First-principles data

1. In₄Ir₄Eu₃ (I4̄3m): PBE+U formation enthalpy -0.34 eV/atom
2. fcc tantalum: PW91 (remark: doubtful: the cell is unstable against strain in DFT) C11 104.5 GPa, C12 233.1 GPa, C44 48.79 GPa
3. ZrMnSiO₅ (P1̄): r²SCAN highest spin magnetic moment among all atomic sites 4.540 Bohr magnetons
4. Ni₃PdGe₂Si₂ (Pm), (100) plane strained biaxially by +2.4%: LDA cell volume per atom 13.3 Å^3/atom